PBE gives Pt in Fm-3m, No. 225 an average DOS within approximately ±0.2 eV of the Fermi level of 1.893 states/eV per atom, an average vF of 4.097 10⁵ m/s, a Hill shear modulus of 53.73 GPa, a VRH-averaged elastic modulus E of 150.4 GPa, an elastic constant C11 of 308.8 GPa and an elastic constant C12 of 220.9 GPa. As measured, it has a shear modulus of 64 GPa (approximate, sample dependent), a Young's modulus of 173 GPa (fcc), a C11 of 347 GPa (fcc) and a C12 of 250.7 GPa (cubic, single crystal). r2SCAN gives MoN in P63/mmc an average DOS within approximately ±0.2 eV of the Fermi level of 0.362 states/eV per atom.